Crystal & Method & Remark & Total energy with respect to the P21/c structure [meV/atom] \\
\hline
ferroelectric orthorhombic ZrO$_2$ & r²SCAN & - & 16.78 \\
rutile GeO$_2$ & DFT-LDA & doubtful: it includes the strain energy of another functional's geometry & -168.6 \\